First-principles data

- gallium(III) arsenide, complex formed by an O substitutional on As and a B substitutional on Ga (O_As–B_Ga), charge 0, spin 1/2, about C3v symmetry, nucleus: As with 4 Ga at 2.45 to 2.46 Å, 5.85 Å from the atom with the most spin, mean of 3 alike: DD-PBE0 on HSE06 geometries (remark: this charge is never the stable one) quadrupole coupling eQVzz/h of ⁷⁵As 4.52 MHz, net spin on the atom (in its Voronoi cell) 0.021 electrons